Calculated properties

FeSi-type RuSi(100) surface was studied in r2SCAN meta-GGA, where its workfunction equals 4.61 eV.
Measurements on NaH (Fm-3m) find a density of 1.36 g/cm³ (298 K). NaH in Fm-3m was studied in r2SCANh, where its calculated minimum direct band gap equals 5.93 eV, its crystal density equals 1.45 g/cm^3 and its E_hull (compound itself excluded from the hull) equals -293 meV/atom.
Y2WO6 in P212121 was studied in r2SCAN meta-GGA, where its net magnetization equals 0.00 μB per atom.
La3RuIn in No. 194 was studied in r2SCAN meta-GGA, where its average volume per atom equals 30.1 Å3/atom.